First-principles data

With r2SCAN+rVV10, we obtain for the (100) surface of alpha-GeSe (Pnma) a surface energy σ of 0.25 J/m2.